Q: What does B3LYP-D4/C-PCM with no outer waters give for [VO(NH2OH)(H2O)4]²⁺ in aqueous solution (distorted octahedral, doublet, ligand bound by 1 O on N, protonated at amine N; ligand, in any protonation state: hydroxylamine)?
A: The bond length from V to the ligand's O on N is 1.936 Å, the bond distance between vanadium and the oxo oxygen is 1.582 angstrom, the length of the shortest V–OH₂ bond is 2.053 angstrom and the longest V–O(aqua) distance is 2.264 angstrom.